Simulation summary

thermal ALD of TiSi2 on Si-terminated C49-TiSi2(021) (axes a < c < b) from TiCpCl3, then Si3H8 (doses: 10 Pa for 2 s then 100 Pa for 10 s, with 5 s purges) was studied in a mean-field microkinetic model on rev-vdW-DF2 (worse than guessing on published processes) (remark: this model missed its lab check; the model has no sink for the precursor's carbon, so any that stays limits growth; no growth of TiSi2, with solid C favoured; that may be false, as this functional puts deposition too far uphill), where its net Si gain per ALD cycle at a substrate temperature of 400 °C equals 0.00 atoms/nm² and its net Ti gain per ALD cycle at a substrate temperature of 400 °C equals 0.00 atoms/nm².